Relaxed structures from a DFT study of SiH2Cl2 adsorbed on Si-terminated C54-TiSi2(111) precovered with 5.9 I per nm²

They can include metastable forms and reference structures, such as a clean host or a free molecule. Learned potentials proposed many of the starting structures, and made any amorphous part.

A slab (Cl2H2I8Si49Ti24), relaxed in rev-vdW-DF2 with the first 30 atoms held:
85
Lattice="11.8869 0 0 -3.2621 11.4608 0 0 0 27.5" pbc="T T F"
Si 0.07 2.651 6
Si 6.014 2.651 6
Si 2.945 6.471 6
Si 8.889 6.471 6
Si -0.123 10.292 6
Si 5.82 10.292 6
Si 3.042 1.896 6.934
Si 8.986 1.896 6.934
Si -0.026 5.716 6.934
Si 5.917 5.716 6.934
Si 2.849 9.536 6.934
Si 8.792 9.536 6.934
Ti 5.072 0.384 7.256
Ti 11.016 0.384 7.256
Ti 2.004 4.204 7.256
Ti 7.947 4.204 7.256
Ti -1.065 8.024 7.256
Ti 4.879 8.024 7.256
Ti -0.968 3.448 8.19
Ti 4.975 3.448 8.19
Ti 1.907 7.269 8.19
Ti 7.85 7.269 8.19
Ti -1.162 11.089 8.19
Ti 4.782 11.089 8.19
Si 1.062 1.936 8.512
Si 7.005 1.936 8.512
Si 3.937 5.757 8.512
Si 9.88 5.757 8.512
Si 0.868 9.577 8.512
Si 6.812 9.577 8.512
Si 3.968 1.206 9.44
Si 9.909 1.215 9.444
Si 0.912 5.032 9.442
Si 6.851 5.049 9.432
Si -2.175 8.86 9.426
Si 3.783 8.857 9.436
Si 2.919 3.448 9.731
Si 8.826 3.482 9.72
Si -0.193 7.295 9.708
Si 5.797 7.282 9.722
Si 2.689 11.104 9.708
Si 8.676 11.102 9.725
Si -0.015 2.71 10.503
Si 5.882 2.676 10.501
Si 2.866 6.54 10.497
Si 5.722 10.371 10.507
Si 8.812 6.491 10.64
Si -0.215 10.287 10.636
Ti 1.984 1.133 11.112
Ti 7.936 1.18 11.099
Ti -1.04 4.978 11.085
Ti 4.855 4.957 11.098
Ti 1.846 8.8 11.097
Ti 7.716 8.784 11.096
Ti 4.942 0.337 11.972
Ti 10.924 0.417 11.96
Ti 1.937 4.224 11.975
Ti 7.903 4.259 12.006
Ti -1.168 8.021 11.976
Ti 4.79 8.054 11.964
Si 6.744 6.486 12.149
Si 3.852 2.659 12.212
Si 9.855 2.7 12.211
Si 0.838 6.513 12.204
Si -2.288 10.289 12.156
Si 3.719 10.352 12.233
Si 6.153 2.589 12.836
Si 3.195 6.258 12.839
Si 0.333 2.434 12.85
Si 6.072 10.067 12.854
Si 8.77 6.926 13.246
Si -0.252 10.67 13.245
I 9.13 3.811 14.602
I 0.134 7.585 14.577
I 2.94 11.377 14.674
I 4.378 7.405 14.84
I 7.162 11.318 14.832
I 1.411 3.67 14.873
H 5.99 4.524 15.636
I 8.218 7.434 15.697
I -0.845 11.196 15.683
H 4.518 2.536 15.814
Si 5.298 3.571 16.537
Cl 6.704 2.633 17.709
Cl 3.998 4.635 17.733

A slab (Cl2H2I8Si49Ti24), relaxed in rev-vdW-DF2 with the first 30 atoms held:
85
Lattice="11.8869 0 0 -3.2621 11.4608 0 0 0 27.5" pbc="T T F"
Si 0.07 2.651 6
Si 6.014 2.651 6
Si 2.945 6.471 6
Si 8.889 6.471 6
Si -0.123 10.292 6
Si 5.82 10.292 6
Si 3.042 1.896 6.934
Si 8.986 1.896 6.934
Si -0.026 5.716 6.934
Si 5.917 5.716 6.934
Si 2.849 9.536 6.934
Si 8.792 9.536 6.934
Ti 5.072 0.384 7.256
Ti 11.016 0.384 7.256
Ti 2.004 4.204 7.256
Ti 7.947 4.204 7.256
Ti -1.065 8.024 7.256
Ti 4.879 8.024 7.256
Ti -0.968 3.448 8.19
Ti 4.975 3.448 8.19
Ti 1.907 7.269 8.19
Ti 7.85 7.269 8.19
Ti -1.162 11.089 8.19
Ti 4.782 11.089 8.19
Si 1.062 1.936 8.512
Si 7.005 1.936 8.512
Si 3.937 5.757 8.512
Si 9.88 5.757 8.512
Si 0.868 9.577 8.512
Si 6.812 9.577 8.512
Si 3.966 1.207 9.44
Si 9.907 1.215 9.445
Si 0.911 5.032 9.443
Si 6.851 5.049 9.432
Si -2.174 8.86 9.427
Si 3.783 8.857 9.436
Si 2.919 3.449 9.732
Si 8.826 3.482 9.722
Si -0.192 7.296 9.708
Si 5.796 7.282 9.722
Si 2.688 11.105 9.709
Si 8.675 11.103 9.725
Si -0.023 2.706 10.499
Si 5.88 2.673 10.496
Si 2.867 6.54 10.5
Si 5.722 10.37 10.506
Si 8.813 6.492 10.638
Si -0.215 10.291 10.636
Ti 1.98 1.135 11.113
Ti 7.936 1.179 11.101
Ti -1.04 4.977 11.091
Ti 4.857 4.956 11.1
Ti 1.845 8.801 11.097
Ti 7.718 8.785 11.098
Ti 4.945 0.344 11.973
Ti 10.922 0.42 11.959
Ti 1.935 4.228 11.975
Ti 7.899 4.261 12.008
Ti -1.167 8.023 11.975
Ti 4.79 8.054 11.965
Si 6.746 6.489 12.148
Si 3.846 2.661 12.214
Si 9.846 2.702 12.227
Si 0.841 6.516 12.201
Si -2.288 10.293 12.158
Si 3.718 10.351 12.232
Si 0.317 2.451 12.846
Si 6.143 2.603 12.834
Si 3.198 6.256 12.844
Si 6.069 10.072 12.853
Si 8.777 6.916 13.243
Si -0.248 10.671 13.239
I 9.069 3.781 14.623
I 0.143 7.597 14.576
I 2.943 11.379 14.673
I 4.399 7.388 14.844
I 7.176 11.31 14.833
I 1.405 3.677 14.873
I 8.234 7.432 15.693
I -0.839 11.209 15.689
Cl 5.208 3.674 15.968
H 5.311 1.286 17.608
Si 4.711 2.637 17.684
H 3.236 2.633 17.809
Cl 5.507 3.623 19.303

A slab (Cl2H2I8Si49Ti24), relaxed in rev-vdW-DF2 with the first 30 atoms held:
85
Lattice="11.8869 0 0 -3.2621 11.4608 0 0 0 27.5" pbc="T T F"
Si 0.07 2.651 6
Si 6.014 2.651 6
Si 2.945 6.471 6
Si 8.889 6.471 6
Si -0.123 10.292 6
Si 5.82 10.292 6
Si 3.042 1.896 6.934
Si 8.986 1.896 6.934
Si -0.026 5.716 6.934
Si 5.917 5.716 6.934
Si 2.849 9.536 6.934
Si 8.792 9.536 6.934
Ti 5.072 0.384 7.256
Ti 11.016 0.384 7.256
Ti 2.004 4.204 7.256
Ti 7.947 4.204 7.256
Ti -1.065 8.024 7.256
Ti 4.879 8.024 7.256
Ti -0.968 3.448 8.19
Ti 4.975 3.448 8.19
Ti 1.907 7.269 8.19
Ti 7.85 7.269 8.19
Ti -1.162 11.089 8.19
Ti 4.782 11.089 8.19
Si 1.062 1.936 8.512
Si 7.005 1.936 8.512
Si 3.937 5.757 8.512
Si 9.88 5.757 8.512
Si 0.868 9.577 8.512
Si 6.812 9.577 8.512
Si 3.946 1.197 9.423
Si 9.911 1.211 9.433
Si 6.86 5.027 9.448
Si -2.168 8.871 9.433
Si 3.788 8.855 9.435
Si 0.901 5.028 9.463
Si 2.922 3.452 9.735
Si 8.857 3.464 9.737
Si -0.186 7.298 9.71
Si 5.797 7.27 9.716
Si 2.685 11.104 9.72
Si 8.669 11.112 9.733
Si -0.067 2.719 10.52
Si 5.88 2.684 10.508
Si 2.877 6.536 10.507
Si 5.72 10.357 10.511
Si 8.791 6.507 10.579
Si -0.203 10.309 10.651
Ti 1.974 1.159 11.121
Ti 7.938 1.175 11.11
Ti -1.095 4.994 11.132
Ti 4.862 4.961 11.091
Ti 1.854 8.792 11.084
Ti 7.731 8.784 11.112
Ti 4.95 0.334 12.002
Ti 10.892 0.434 11.978
Ti 1.945 4.22 11.986
Ti 7.873 4.259 11.987
Ti 4.797 8.031 11.967
Ti -1.138 8.068 11.97
Si 6.764 6.505 12.148
Si -2.3 10.315 12.146
Si 3.913 2.688 12.224
Si 9.851 2.753 12.209
Si 0.846 6.508 12.157
Si 3.711 10.325 12.266
Si 0.291 2.466 12.87
Si 6.219 2.455 12.861
Si 3.213 6.247 12.855
Si 6.064 10.05 12.861
Si 8.947 6.637 13.131
Si -0.305 10.749 13.254
I 0.288 7.729 14.504
I 2.81 11.104 14.702
I 7.376 3.647 14.861
I 1.282 3.759 14.898
I 4.516 7.286 14.852
I 7.092 11.295 14.869
I 8.518 7.129 15.631
I -0.953 11.213 15.697
H 4.327 2.568 15.795
Si 4.228 2.695 17.268
H 2.905 2.332 17.824
Cl 4.607 4.659 17.775
Cl 5.661 1.492 18.129

A slab (Cl2H2I8Si49Ti24), relaxed in rev-vdW-DF2 with the first 30 atoms held:
85
Lattice="11.8869 0 0 -3.2621 11.4608 0 0 0 27.5" pbc="T T F"
Si 0.07 2.651 6
Si 6.014 2.651 6
Si 2.945 6.471 6
Si 8.889 6.471 6
Si -0.123 10.292 6
Si 5.82 10.292 6
Si 3.042 1.896 6.934
Si 8.986 1.896 6.934
Si -0.026 5.716 6.934
Si 5.917 5.716 6.934
Si 2.849 9.536 6.934
Si 8.792 9.536 6.934
Ti 5.072 0.384 7.256
Ti 11.016 0.384 7.256
Ti 2.004 4.204 7.256
Ti 7.947 4.204 7.256
Ti -1.065 8.024 7.256
Ti 4.879 8.024 7.256
Ti -0.968 3.448 8.19
Ti 4.975 3.448 8.19
Ti 1.907 7.269 8.19
Ti 7.85 7.269 8.19
Ti -1.162 11.089 8.19
Ti 4.782 11.089 8.19
Si 1.062 1.936 8.512
Si 7.005 1.936 8.512
Si 3.937 5.757 8.512
Si 9.88 5.757 8.512
Si 0.868 9.577 8.512
Si 6.812 9.577 8.512
Si 3.962 1.224 9.431
Si 0.885 5.037 9.415
Si 6.852 5.022 9.445
Si -2.156 8.862 9.417
Si 9.89 1.218 9.463
Si 3.808 8.848 9.471
Si 2.902 3.481 9.728
Si 8.863 3.477 9.739
Si -0.174 7.278 9.7
Si 2.712 11.116 9.705
Si 8.632 11.13 9.724
Si 5.811 7.289 9.76
Si -0.04 2.717 10.549
Si 5.896 2.687 10.494
Si 2.837 6.518 10.545
Si 8.743 6.514 10.492
Si -0.209 10.394 10.5
Si 5.744 10.327 10.666
Ti 1.726 8.785 11.046
Ti 2.005 1.179 11.101
Ti -1.098 5.009 11.065
Ti 7.816 8.818 11.123
Ti 7.936 1.179 11.232
Ti 4.885 4.992 11.158
Ti 4.981 0.427 11.963
Ti 1.865 4.145 11.99
Ti 7.906 4.288 11.986
Ti 4.693 7.994 11.981
Ti -1.067 8.054 11.976
Si 3.663 10.29 12.016
Ti 10.891 0.307 12.076
Si 0.877 6.477 12.128
Si -2.164 10.344 12.118
Si 3.883 2.711 12.241
Si 9.914 2.785 12.175
Si 6.736 6.588 12.255
Si 6.178 2.611 12.854
Si 3.164 6.111 12.927
Si 9.073 6.456 12.853
Si 0.15 10.124 12.86
Si 0.279 2.438 12.971
Si 6.424 9.286 13.282
I 8.789 0.375 14.011
I 0.559 0.423 14.788
I 2.9 3.774 14.826
I -1.053 7.188 14.818
I 3.52 7.759 14.844
I 7.27 3.824 14.937
I 1.495 11.285 14.869
H 10.63 3.343 15.52
I 7.214 8.67 15.603
Si 10.763 3.208 16.994
H 0.279 3.059 17.446
Cl 9.691 1.566 17.623
Cl 9.967 4.893 17.874

A slab (I8Si48Ti24), relaxed in rev-vdW-DF2 with the first 30 atoms held:
80
Lattice="11.8869 0 0 -3.2621 11.4608 0 0 0 27.5" pbc="T T F"
Si 0.07 2.651 6
Si 6.014 2.651 6
Si 2.945 6.471 6
Si 8.889 6.471 6
Si -0.123 10.292 6
Si 5.82 10.292 6
Si 3.042 1.896 6.934
Si 8.986 1.896 6.934
Si -0.026 5.716 6.934
Si 5.917 5.716 6.934
Si 2.849 9.536 6.934
Si 8.792 9.536 6.934
Ti 5.072 0.384 7.256
Ti 11.016 0.384 7.256
Ti 2.004 4.204 7.256
Ti 7.947 4.204 7.256
Ti -1.065 8.024 7.256
Ti 4.879 8.024 7.256
Ti -0.968 3.448 8.19
Ti 4.975 3.448 8.19
Ti 1.907 7.269 8.19
Ti 7.85 7.269 8.19
Ti -1.162 11.089 8.19
Ti 4.782 11.089 8.19
Si 1.062 1.936 8.512
Si 7.005 1.936 8.512
Si 3.937 5.757 8.512
Si 9.88 5.757 8.512
Si 0.868 9.577 8.512
Si 6.812 9.577 8.512
Si 3.963 1.224 9.433
Si 0.886 5.037 9.415
Si 6.852 5.023 9.443
Si -2.157 8.861 9.417
Si 9.892 1.219 9.463
Si 3.806 8.848 9.471
Si 2.901 3.482 9.729
Si 8.863 3.477 9.736
Si -0.174 7.278 9.701
Si 2.711 11.117 9.704
Si 8.634 11.13 9.727
Si 5.81 7.289 9.76
Si 5.898 2.687 10.492
Si 2.838 6.519 10.547
Si 8.741 6.515 10.491
Si -0.213 10.392 10.5
Si -0.038 2.719 10.554
Si 5.745 10.327 10.666
Ti 1.724 8.787 11.046
Ti 2.006 1.179 11.105
Ti -1.099 5.01 11.062
Ti 7.816 8.818 11.124
Ti 7.936 1.179 11.227
Ti 4.89 4.992 11.159
Ti 4.984 0.428 11.963
Ti 1.862 4.141 11.989
Ti 7.91 4.288 11.984
Ti 4.693 7.991 11.98
Ti -1.065 8.053 11.978
Si 3.663 10.289 12.011
Ti 10.89 0.308 12.078
Si 0.881 6.476 12.127
Si -2.167 10.344 12.122
Si 3.883 2.712 12.244
Si 9.924 2.785 12.172
Si 6.74 6.589 12.257
Si 6.181 2.621 12.851
Si 3.171 6.098 12.929
Si 9.076 6.454 12.852
Si 0.143 10.134 12.861
Si 0.282 2.432 12.987
Si 6.421 9.283 13.28
I 8.782 0.362 14.011
I 0.525 0.47 14.818
I 2.945 3.779 14.815
I -1.06 7.171 14.828
I 3.511 7.77 14.833
I 7.357 3.806 14.934
I 1.494 11.292 14.87
I 7.216 8.668 15.6
